Calculated properties

r²SCAN+rVV10 predicts that CsInP (space group C2/m) has an atomic volume of 32.7 A^3/atom.

DFT (r2SCAN) gives HfIrPt2 (space group P4/mmm, No. 123) a nearest-neighbour bond length d(Hf–Ir) of 2.79 Å and a minimum Pt–Pt interatomic distance of 2.79 Å.

DFT (r2SCAN) predicts that Ho3Pt (space group Pnma, No. 62) has a 5d orbital population per Ho atom (occupied states) of 2.1, a centroid of the occupied Ho 5d PDOS (EF = 0) of -1.72 eV, a 5d orbital population per Pt atom (occupied states) of 8.9 and a centroid of the occupied Pt 5d PDOS (EF = 0) of -3.94 eV.

r²SCAN+rVV10 predicts that Y3ZrBi5 (space group P63/mcm, No. 193) has a centroid of the occupied Bi 6p PDOS (EF = 0) of -2.74 eV.